First-principles data

| Formula | Space group | System | Method | Remark | Result | experiment |
|---|---|---|---|---|---|---|
| Ag5Cu4 | #42 | (100) facet, 7.8 Å film | DFT-r2SCAN | - | mean distance to the nearest neighbour 2.570 Å; distance between the film's outermost nuclei 6.028 Å; shortest distance between two atoms 2.442 Å | - |
| Ta5NbRh2 | #115 | W_{Nb} center, 1 in 4 | AM05 | - | density of states within about 0.4 eV of the Fermi level 0.746 states/eV per atom | - |
| Cd2HgSSe2 | P3m1 | (11-20) surface, 10.6 Å film | r2SCAN+SOC | - | ionization potential 5.78 eV | - |
| UPdIn | #189 | - | DFT-HSE06 | - | calculated band gap 0.00 eV | band gap = 0 eV (ZrNiAl type, a metal, no gap) |
| paramontroseite vanadium dioxide | #62 | Nb_{V} center, 1 in 8 | DFT-r2SCAN | - | substitution energy -0.97 eV | - |
| CaMgGe | #62 | (001) facet, 4.1 Å film | DFT-HSE06 | - | surface energy 0.75 J/m2 | - |
| fcc cobalt | - | (111) facet, 4.0 Å film | DFT-PBEsol | doubtful | magnetic moment 1.69 μB/atom | - |
| Ni4AuSn | #12 | - | PET-OMat-S (machine-learned potential) | - | volume 13.4 Å³/atom | - |
| La4Ag2O | I4/mmm | - | DFT-PBEsol | - | formation energy -0.91 eV/atom | - |
| silver aluminum selenide | #166 | (11-20) facet, 7.4 Å film | MACE-MPA-0 (machine-learned potential) | - | surface energy 0.13 J/m2 | - |
| WRuB4 | #187 | vanadium on the W site, 1 in 4 | DFT-r2SCAN | - | substitution energy -0.03 eV | - |
| YAgSe2 | #164 | - | optB86b-vdW | - | calculated band gap 1.12 eV | - |
| Pd4In3Al | #146 | Cd_{In} center, 1 in 12 | r2SCAN+SOC | - | density of states within about 0.4 eV of the Fermi level 0.333 states/eV per atom | - |
| zirconium germanate | #141 | - | DFT-PBEsol | - | hole mass (harmonic mean over directions) 2.345 m_e | - |
| CoSn2 | I4/mcm | Ta substituting for Sn, 1 in 16 | DFT (LDA) | - | density of states within about 0.4 eV of the Fermi level 0.574 states/eV per atom | - |
| FrCoBr3 | #194 | v_{Br}[0] center, 30-atom cell, from the pure elements | DFT-r2SCAN | - | formation energy 1.75 eV | - |
| LaRhGa | #129 | (100) facet, 6.4 Å film | DFT-HSE06 | - | density of states within about 0.2 eV of the Fermi level 0.526 states/eV per atom | - |
| copper(I) tetraiodomercurate(II) | #111 | Hg_{I}[0] center, 28-atom cell | r2SCAN+D3(BJ)-ATM | - | calculated gap between filled and empty levels 0.000 eV | - |
| Ga4Se3S | #26 | v_{Ga}[0] center (site 3 of 4), 32-atom cell, from the pure elements | r2SCAN+D3(BJ) | - | formation energy 2.74 eV | - |
| Ca2HgSn | #225 | (110) facet, 8.0 Å film | rev-vdW-DF2 | doubtful | work function 3.65 eV | - |
| Zr2WMoC4 | #10 | Zr_{Mo}[0] center, 32-atom cell | HISS | - | density of states within about 0.4 eV of the Fermi level 0.232 states/eV per atom | - |
| FeSi-type RuSi | P213 | - | PBEsol+DMFT | - | largest lasting moment of a d shell in the paramagnet 0.048 μB; largest instantaneous moment of a d shell 1.423 μB | - |
| Sc6InGa5 | #71 | Sc_{Ga}[0] center (site 2 of 3), 24-atom cell | DFT-r2SCAN | - | density of states within about 0.4 eV of the Fermi level 0.701 states/eV per atom | - |
| Sr3BSbO3 | #194 | Ge_{Sb} center, 1 in 6 | DFT-PBEsol | - | net spin moment of the cell 1 μB; largest spin moment on one atom 0.475 μB | - |
| Al2B5N7 | #8 | v_{B}[0] center (site 2 of 3), 42-atom cell | HSE12 | doubtful | calculated widest gap near the Fermi level 2.097 eV | - |
| Pd7SnGe2 | #69 | Ag_{Pd} center (11-fold site), 1 in 21 | DFT (LDA) | doubtful: it includes the strain energy of another functional's geometry | substitution energy 0.97 eV | - |
| CoNiAs | #62 | - | DFT-r2SCAN | - | lattice constant a 6.064 Å; lattice constant b 3.494 Å; lattice constant c 6.785 Å; density 8.897 g/cm³; mean distance to the nearest neighbour 2.263 Å; shortest distance between two atoms 2.211 Å | - |
| CoNiSi2 | #4 | (100) facet, 13.2 Å film | DFT-PBEsol | - | density of states within about 0.2 eV of the Fermi level 0.341 states/eV per atom | - |
| Ca2TiPt3Si4 | #115 | v_{Si}[0] center (site 2 of 3), 40-atom cell | DFT-HSE06 | - | density of states within about 0.4 eV of the Fermi level 0.396 states/eV per atom | - |
| Zr2Sn | Pnma | (100) surface, 5.9 Å film | DFT-HSE06 | - | density of states within about 0.2 eV of the Fermi level 0.778 states/eV per atom | - |
| double perovskite MgLa2ZrO6 | - | (010) facet, 11.5 Å film | TM | - | ionization potential 5.53 eV | - |
| Mo2Si3Ge | #38 | - | DFT-r2SCAN | - | formation energy -0.35 eV/atom | - |